Within r²SCAN+rVV10, Co₂Hf₂SnTe in P4̄m2 is found to have an E_f of -0.59 eV/atom.

the Ba₅In₄O₁₂Sr(010) surface in Cmmm (slab: large) was studied in the study of adsorption in HSE06 (starting from r²SCAN's structures), where its HSE06 adsorption energy of CO equals -0.63 eV.

AlB₄C₆N₂ in Amm2 was studied in r2SCAN meta-GGA, where its calculated Eg^dir equals 1.36 eV.

Within r²SCAN+U, Cs₃FeMo₂O₂₄S₆ in P3̄ is found to have an E_f of -1.85 eV/atom.

Within r2SCAN meta-GGA, the K₇LiO₁₂Pb₈(213̄1) surface in R3 is found to have a surface energy of 0.47 J/m^2.

Within r2SCAN meta-GGA, Ni₂Pt₃ in P4/m is found to have a net magnetic moment μ of 0.57 μB per atom.

LuO₆V₂ in P1̄ was studied in HSE06 hybrid DFT, where its calculated energy band gap equals 2.35 eV.

As₂In₆SSe₅ in Cm was studied in r²SCAN+rVV10, where its bulk elastic modulus equals 40 GPa.